Simulation summary

orthorhombic NiPS (Pmn2₁, #31)
functional: r²SCAN
remark: the magnetic order is undecided
largest atomic moment: 0.46 μB
magnetisation: 0.15 T
size of the spin polarisation at Fermi level: 9 %
lead of parallel spins over the best other order: 2.8 meV per magnetic atom

triclinic KLiMoO₄ (P1, #1)
functional: r²SCAN
energy of formation: -2.24 eV/atom

ZrSb (Fm-3m)
functional: GGA-PBE
net moment: 0.00 μB/atom

Mg(ClO2)2 (P-1)
functional: r²SCAN
net moment: 0.00 μB/atom

monoclinic BaCu₂Sn₂ (C2/m, #12)
functional: r²SCAN
net moment: 0.00 μB/atom

rhombohedral Fe₃CrO₄(OH)₄ (R3m, #160)
functional: r2SCAN+rVV10
volume: 9.1 Å³/atom

tetragonal NaCuSe (P4/nmm, #129)
functional: HSE
calculated band gap: 1.19 eV

cubic LiTl₂YF₆ (Fm-3m, #225)
functional: r²SCAN
electronic permittivity by r2SCAN: 2.91

orthorhombic BaSm₂O₄ (Pnma, #62)
functional: r²SCAN
energy of formation: -3.48 eV/atom

tetragonal RaHfS₃ (I4/mcm, #140), gap: HSE06, wavelength: 589, thickness: 500
functional: r2SCAN+rVV10 with independent particles and HSE06's gap, where absorption reaches 1 per μm
remark: by direct transitions alone, 0.21 eV above the indirect gap
photon energy at which absorption reaches 1 per μm: 2.03 eV

C11b HfPd₂
functional: r2SCAN with the coupling to phonons
Sommerfeld coefficient γ in r2SCAN: 5.52 mJ/(mol K²)

orthorhombic ScGa₃O₆ (Pna2₁, #33)
functional: r²SCAN
calculated band gap: 3.56 eV

orthorhombic LuYRh₂ (Amm2, #38)
functional: r²SCAN
volume: 20.3 Å³/atom

monoclinic RhVO₄ (Cc, #9)
functional: r²SCAN
net moment: 0.00 μB/atom

defect chalcopyrite CdGa₂Te₄ (I-4, #82)
functional: r²SCAN
energy of formation: -0.47 eV/atom

monoclinic SiTeSe (Cc, #9)
functional: r2SCAN+rVV10
volume: 29.5 Å³/atom